Computed values

Crystal	Space group	System	Functional	Mean distance to the closest neighbouring atom [Å]	Distance between the top and bottom atomic planes of the slab [Å]	Shortest interatomic distance [Å]
cubic scandium nitride	-	(001) surface plane, 4.5-Å-thick slab	PBE	2.136	2.140	2.136
IrNiSi2	Pmn21	(010) surface plane, 10.5-Å-thick slab	PBE	2.344	9.452	2.301
rosiaite-type strontium metaantimonate	-	(11-20) surface plane, 10.7-Å-thick slab	PBE	2.035	10.10	1.862
MgZn2Te3	Imm2	(100) surface plane, 6.5-Å-thick slab	r2SCAN	2.627	4.809	2.576